| formula | symmetry | method | remark | result | experiment |
|---|---|---|---|---|---|
| Na3In3RuO8 | R-3m | r2SCAN | - | calculated direct band gap 0.49 eV | - |
| monoclinic K₃BS₃ | P2₁/c | HSE06 | - | calculated direct band gap 3.80 eV; calculated SOC-corrected band gap 3.73 eV | - |
| cubic Cu₂S | Pn3̄m | HSE06 | - | calculated direct band gap 2.65 eV; calculated SOC-corrected band gap 2.57 eV | Cu2S (chalcocite, orthorhombic): band gap 1.2 eV (direct); Cu2S (γ): smallest direct gap 1.83 eV (film, 300 K, transmission and reflection) |
| K2NaSnF8 | P2/m | HSE06 | - | calculated direct band gap 4.41 eV; calculated SOC-corrected band gap 4.39 eV | - |
| tetragonal EuYb₂SbBr₃ | P4/mmm | HSE06 | - | calculated direct band gap 1.03 eV | - |
| CsRbNaBP2 | C2/m | HSE06 | - | calculated direct band gap 2.65 eV; calculated SOC-corrected band gap 2.44 eV | - |
| cubic Rb₂NiF₆ | Fm3̄m | GW (G0W0 from r2SCAN) | - | calculated direct band gap 6.04 eV; quasi-particle pole strength at the valence band top 0.73; quasiparticle renormalization factor Z at the CBM 0.75; calculated SOC-corrected band gap 6.00 eV; calculated smallest same-k valence-to-conduction gap with SOC 6.00 eV | - |
| monoclinic K₃PrTb₂O₆ | C2/m | HSE06 | 4f levels left out | calculated direct band gap 5.38 eV | - |